wurtzite aluminum nitride (No. 186), complex of aluminum-site magnesium and aluminum-site zirconium, charge +1, spin 1/2, about Cs symmetry, nucleus: Al with 4 N at 1.89 to 1.90 Å, 2.85 Å from the atom with the most spin | DD-PBE0 on HSE06 geometries (remark: rough, as it's sensitive to the k-mesh; the isotropic part lacks core polarization) | isotropic ²⁷Al hyperfine coupling a: 9.08 MHz | axial ²⁷Al hyperfine coupling b (A∥ = a + 2b): 0.45 MHz
α-aluminum oxide (No. 167), complex of oxygen-site carbon and aluminum-site calcium, charge 0, spin 1/2, about C1 symmetry, nucleus: Al with 5 O at 1.77 to 2.20 Å and 1 C at 1.94 Å, 1.94 Å from the atom with the most spin | DD-PBE0 on HSE06 geometries (remark: this charge is never the stable one; the isotropic part lacks core polarization) | isotropic ²⁷Al hyperfine coupling a: 99.2 MHz | axial ²⁷Al hyperfine coupling b (A∥ = a + 2b): 10.3 MHz